Within HSE06 hybrid DFT, a (110) film of W3GeSi5 (about 9 Å thick, with Pt for the outermost Ge) is found to have a density of states within about 0.2 eV of the Fermi level of 0.290 states/eV per atom.
Ba₂SnBi₂ (C2/m, monoclinic) was studied in PET-OMat-S+D3(BJ) (machine-learned potential), where its elastic Debye temperature equals 115.8 K.
Within HISS+SOC, the (010) surface of VWMo2Si8 (Cmm2) (3.9 Å film) is found to have a work function of 4.6 eV.
Sc₄Zn₃Al (R3̄m, rhombohedral) was studied in HSE12, where its density of states within about 0.2 eV of the Fermi level equals 0.444 states/eV per atom.
LuIn5C3At6 (P31m) was studied in r²SCAN+D3(BJ), where its volume equals 26 Å³ per atom.
K₄NaLiB₂P₄ (Cm, monoclinic) was studied in DFT (PBEsol), where its mean distance from Na to its 4 nearest neighbours equals 2.829 Å and its mean distance from Li to its 4 nearest neighbours equals 2.704 Å.
a La₆Ru₂Zn(010) slab (C2/m, monoclinic) (7.8 Å thin film) was studied in DFT (PBEsol), where its surface energy equals 0.9 J/m².
Within r2SCAN meta-GGA, Mn substituting for V in VW2Si6 (I4/mmm) (1 in 4) is found to have a lattice constant a of 3.177 Å, a lattice constant c of 23.24 Å, a mean distance from the doped site to its 10 nearest neighbours of 2.542 Å and a change in volume per atom of -0.811 %.
Ce₂Ni₂Al₃Si₅ (Cm, monoclinic) was studied in DFT-LDA (remark: doubtful: it includes the strain energy of another functional's geometry), where its formation energy equals -0.5 eV per atom.
The (100) surface of LaRhNiGa2 (P4/nmm) (6.4 Å film) was studied in DFT (PBEsol), where its work function equals 3.8 eV.
The (11-20) surface of CdZn4Se4Te (R3m) (4.1 Å film) was studied in HSE06 hybrid DFT, where its electron affinity equals 3.1 eV.
Within r²SCAN+rVV10, a neutral Ir interstitial in Mg3Y3IrPt2 (P31m) (27-atom cell) is found to have a density of states within about 0.4 eV of the Fermi level of 0.563 states/eV per atom.
Within r²SCAN+SOC, Bi substituting for Ta in Ta3Sn (Pm-3n) (1 in 24) (remark: doubtful: it includes the strain energy of another functional's geometry) is found to have a substitution energy of 2.0 eV.
Within r²SCAN+D3(BJ), Hf₃S₅Te (R3, rhombohedral) is found to have a hole mass (harmonic mean over directions) of 0.380 m_e.
Within r²SCAN+D3(BJ)-ATM, a v_La⁰ center in a sheet of LaTlI (24-atom supercell, referenced to the pure elements) (remark: doubtful: it includes the strain energy of another functional's geometry) is found to have a formation energy of 3.7 eV.
The (11-20) surface of CaGeSeO6 (P312) (4.9 Å film) was studied in r2SCAN meta-GGA, where its electron affinity equals 3.6 eV.